DFT results

F7MnNa3 in #8 by r²SCAN+U => energy above the convex hull 65 meV atom⁻¹, ρ 3.00 g/cm^3
antiperovskite InNTi3 by r2SCAN => average Bader charge of Ti 1.19 e, average Bader charge of In -1.52 e, average Bader charge of N -2.04 e